{"compound": "Te4O9", "space_group": "R-3", "system": "Ag(Te) defect (6-fold site), 1-in-8 replacement", "method": "r2SCAN+D3(BJ)", "net μ_spin per cell [Bohr magnetons]": 0.999, "highest spin magnetic moment among all atomic sites [Bohr magnetons]": 0.072}
{"compound": "LiFeAl2O6", "space_group": "C2/m", "system": "Co(Fe) defect, 1-in-5 replacement", "method": "N12", "remark": "not the ground state", "net μ_spin per cell [Bohr magnetons]": 14, "highest spin magnetic moment among all atomic sites [Bohr magnetons]": 2.220}